Calculated properties

a (110)-oriented rock-salt BaS surface (Fm-3m) (13.7 Å thick film) was studied in DFT (PBEsol), where its surface energy per unit area equals 0.71 J/m^2.
a (11-20)-oriented TaN surface (P-6m2) (8.7 Å thick film) was studied in PET-OMAD-S (machine-learned potential), where its surface energy per unit area equals 3.04 J/m^2.